r2SCAN gives NbAl3Sr3Si2O14 (P321, #150) (temperature: 300) a κ_lat along the highest-conductivity axis (T = 300 K, r²SCAN) of 3.45 W/(m K), an isotope-pure κ_ph at T = 300 K, averaged over directions (BTE, r2SCAN) of 2.68 W/(m K), a relative weight of four-phonon processes in the scattering of heat-conducting phonons at 300 K (r2SCAN Boltzmann transport) of 14.0 %, a thermal-conductivity-weighted median phonon mean free path at 300 K from r2SCAN BTE calculations of 14.5 nm, a r2SCAN phonon thermal conductivity in the a direction at 300 K from Boltzmann transport theory of 2.28 W/(m K) and a component of the lattice thermal conductivity tensor along b at 300 K (DFT-r2SCAN, BTE) of 2.28 W/(m K).
r2SCAN gives orthorhombic LaScO3 (Pnma) a κ_lat along the highest-conductivity axis (T = 300 K, r²SCAN) of 5.51 W/(m K).
r2SCAN gives AlGa2N3 (Imm2, #44) a κ_lat along the highest-conductivity axis (T = 300 K, r²SCAN) of 149.62 W/(m K).
r2SCAN predicts that ZrCuSiAs-type ZnLaAsO has a κ_lat along the highest-conductivity axis (T = 300 K, r²SCAN) of 7.63 W/(m K).
r2SCAN gives ScLa3O6 (R-3, #148) a κ_lat along the highest-conductivity axis (T = 300 K, r²SCAN) of 5.57 W/(m K).
r2SCAN gives calcium orthotellurate (P21/c, #14) a κ_lat along the highest-conductivity axis (T = 300 K, r²SCAN) of 3.43 W/(m K).
r2SCAN predicts that Al2MgGeN4 (I-42m, #121) has a κ_lat along the highest-conductivity axis (T = 300 K, r²SCAN) of 93.58 W/(m K).
r2SCAN gives magnesium aluminate (Imma, #74) a κ_lat along the highest-conductivity axis (T = 300 K, r²SCAN) of 47.92 W/(m K).
r2SCAN predicts that Mg2SiO4 (Fd-3m) has a κ_lat along the highest-conductivity axis (T = 300 K, r²SCAN) of 33.37 W/(m K).
r2SCAN gives ZrGe2O6 (P-31m, #162) a κ_lat along the highest-conductivity axis (T = 300 K, r²SCAN) of 17.77 W/(m K).
r2SCAN predicts that Al2BaSb2O7 (R32, #155) has a κ_lat along the highest-conductivity axis (T = 300 K, r²SCAN) of 3.18 W/(m K).
r2SCAN gives Sc2Ba2O5 (Pbam, #55) a κ_lat along the highest-conductivity axis (T = 300 K, r²SCAN) of 4.75 W/(m K).